Calculated properties

We ran r2SCAN on intermetallic SrPd₂Sn (Pnma) and found that its quadrupole coupling size (Pd) is 108 MHz, its highest NQR line (Pd) is 29.2 MHz, its field gradient Vzz (Sn) is 9.97 ×10²¹ V/m² and its field gradient's asymmetry (Sn) is 0.48. We ran r2SCAN+rVV10 on C₁₀H₁₄Cl₂N₂O₂Pd (P1̄) and found that its quadrupole coupling size (O) is 11.3 MHz, its highest NQR line (O) is 3.30 MHz, its field gradient Vzz (Cl) is 20.0 ×10²¹ V/m², its field gradient's asymmetry (Cl) is 0.12, its quadrupole coupling size (Cl) is 39.5 MHz and its highest NQR line (Cl) is 19.8 MHz.